{"compound": "MnO6Y2Zn", "space_group": "C2/m, monoclinic", "system": "neutral native oxygen interstitial, 40-atom cell", "method": "r2SCAN+rVV10", "calculated widest gap near the Fermi level [eV]": 0.984, "calculated gap between filled and empty levels [eV]": 0.984}
{"compound": "Sr2Zn2Sb2O", "space_group": "P63/mmc", "system": "neutral Sr-on-Zn antisite, 42-atom cell, from the pure elements", "method": "PBEsol", "formation energy [eV]": 0.51}